First-principles data

| compound | case | method | remark | result |
|---|---|---|---|---|
| c-Si | bismuth–indium complex (BiSi–InSi), charge 0, atom: Bi with 3 Si at 2.60 Å and 1 In at 2.79 Å, part of the defect | r2SCAN ΔSCF | such values missed their lab check, which had only other elements; one k-point can split like atoms by about 0.3 eV; the frozen core may make Bi's shifts too large | Bi 4f BE shift referenced to the bismuth-on-silicon defect with charge +1 -0.68 eV; initial-state contribution to the Bi 4f core-level shift relative to substitutional Bi on the Si site in charge state +1 -0.68 eV; Bi 4f XPS shift due to final-state effects (referenced to bismuth substituting for silicon in the +1 charge state) 0.00 eV |
| diamond-cubic Ge | bismuth–silicon complex (BiGe–SiGe), at the measured lattice, charge +1, atom: Bi with 1 Si at 2.64 Å and 3 Ge at 2.69 Å, part of the defect | PBEsol ΔSCF on r2SCAN geometries | such values missed their lab check, which had only other elements; one k-point can split like atoms by about 0.3 eV; the frozen core may make Bi's shifts too large; less sure, as charge may have moved towards the hole | Bi 4f BE shift referenced to the bismuth-on-germanium defect with charge +1 0.02 eV |